Computed values

Q: What does r2SCAN give for a CrB-type HfPt(1 1 0) slab?
A: The WF is 4.4 eV.

Q: What does r2SCAN+rVV10 give for a L12 ScPt3(1 1 0) slab?
A: The WF is 4.5 eV.

Q: What does r2SCAN give for an orthorhombic La3Ni(0 1 1) slab (Pnma)?
A: The WF is 2.7 eV.

Task: estimate the r2SCAN+rVV10 result for a hexagonal AlHf4N3(10-12) slab (P63/mmc).
Answer: WF 3.3 eV

Q: What does r2SCAN give for an orthorhombic La2MoN3(0 0 1) slab (Immm)?
A: The WF is 1.8 eV.

Task: estimate the r2SCAN result for the (210) surface of HfGe (Pnma).
Answer: WF 4.2 eV

Q: What does r2SCAN+rVV10 give for the (20-1) surface of Ba2Rh2In (C2/c)?
A: The WF is 2.8 eV.

Task: estimate the r2SCAN result for an orthorhombic TiV2N(0 4 1) slab (C2221).
Answer: WF 3.4 eV

Task: estimate the r2SCAN result for an orthorhombic CaPtZn(1 0 0) slab (Pnma).
Answer: WF 2.5 eV

Task: estimate the RPBE result for a monoclinic Ni2CuB(2 0 -1) slab (C2/m) (without spin polarization).
Answer: WF 4.6 eV

Q: What does r2SCAN give for a trigonal NaCu3Sb2(01-13) slab (P-3m1)?
A: The WF is 4.2 eV.

Task: estimate the r2SCAN result for a monoclinic NiIrGe2(0 1 1) slab (P21/m) (without spin polarization).
Answer: WF 4.7 eV

Q: What does r2SCAN give for a B2 TiOs(1 1 0) slab?
A: The WF is 4.7 eV.

Q: What does r2SCAN give for a tetragonal ordered Ta0.625Nb0.375(1 1 1) slab (P4/mmm)?
A: The WF is 4.4 eV.

Q: What does RPBE give for a δ-AuSn(10-10) slab?
A: The WF is 4.0 eV.

Task: estimate the r2SCAN result for a tetragonal Sc2CoGa8(1 0 1) slab (P4/mmm) (without spin polarization).
Answer: WF 4.1 eV

Q: What does r2SCAN+rVV10 give for a rhombohedral Rh3TlPbS2(0001) slab (R-3m)?
A: The WF is 4.7 eV.

Task: estimate the r2SCAN result for an orthorhombic Sc6Co2Al(1 1 1) slab (Immm).
Answer: WF 3.7 eV

Task: estimate the r2SCAN result for a trigonal Sc3Mg2Os(10-12) slab (P-3m1).
Answer: WF 3.2 eV

Task: estimate the r2SCAN result for a tetragonal tantalum disilicide(1 1 0) slab (I4/mmm).
Answer: WF 4.0 eV
When TaSi2 (P6222) is measured, the work function is 4.71 eV (298 K).

Q: What does LDA give for a D022 TaPd3(0 0 1) slab?
A: The WF is 4.7 eV.

Task: estimate the r2SCAN result for an orthorhombic PaZrCo(1 3 3) slab (Fddd) (without spin polarization).
Answer: WF 3.4 eV

Q: What does r2SCAN+rVV10 give for an orthorhombic Sc4BS3(2 0 1) slab (Cmmm)?
A: The WF is 3.3 eV.

Q: What does r2SCAN give for a tetragonal GeMoO4(1 0 0) slab (I41md)?
A: The WF is 5.1 eV.